## Hf2SnSiO8 (space group No. 119)
DFT-PBE results
remark: doubtful: the cell and its end members may not have kept one structure
ΔE_mix vs. I41/amd HfSiO4 and I41/amd HfSnO4: 33.06 meV/atom